Calculations on a neutral V_Si center (next to 2 Hf, 2 Si and 5 Ti) in HfTi3Si4 (Pmc2_1) (32-atom cell) with r2SCAN meta-GGA yield an average outward breathing displacement of the defect's nearest neighbours of -0.019 Å and a greatest distance moved by any host atom of 0.162 Å. With PBEsol+U, we obtain for EuIr2Si2 (I4/mmm) a DOS within ~0.2 eV of EF of 0.333 states/eV per atom, a spin polarisation near the Fermi level of 11.78 % and a max. atomic spin moment ms of 6.667 Bohr magnetons.